First-principles data

| crystal | symmetry | measured | method | formation energy [eV/atom] |
|---|---|---|---|---|
| Cu₃O₂Rb | P3̄m1 | - | r2SCAN meta-GGA | -0.79 |
| Cu₂K₃O₄ | Cmcm | - | r2SCAN meta-GGA | -1.22 |
| Ag₆Ga₂In | P1̄ | - | r2SCAN meta-GGA | 0.01 |
| Ru₄Si₃V | P4/mmm | - | r2SCAN meta-GGA | -0.64 |
| Y4Fe4Al | C2/m | - | r2SCAN meta-GGA | 0.00 |
| AuNiPt₂ | R3̄m | - | r2SCAN meta-GGA | -0.07 |
| FeIr₃ | Imm2 | - | r2SCAN meta-GGA | -0.11 |
| Sc4Ru3Al | P4/mmm | - | r2SCAN meta-GGA | -0.59 |
| HgSe | Pm3̄n | HgSe (α, F-43m): formation enthalpy -60 kJ/mol (298.15 K, third-law evaluation, gas flow vapour pressure) | r2SCAN+rVV10 | -0.10 |
| CH6N8O5 | P21/m | - | r2SCAN+rVV10 | -0.21 |
| As₂AuSb | R3m | - | r2SCAN meta-GGA | 0.09 |
| C6H11N3O3 | P21 | - | r2SCAN+rVV10 | -0.39 |